We ran DFT-HSE06 on Te substituting for S in Al₂SSe₂ (I4₁md) (site fraction 1/6) and found that its lattice parameter along the a axis is 7.035 angstrom, its lattice constant c is 11.20 angstrom, its mean dopant–neighbour distance over the 2 closest atoms is 2.541 angstrom and its volume change per atom is 0.834 %.
When intermetallic Mg₄Zn₃ (P6/mmm) is calculated with MS-B86bl, the average DOS within approximately ±0.4 eV of the Fermi level is 0.312 states/eV per atom.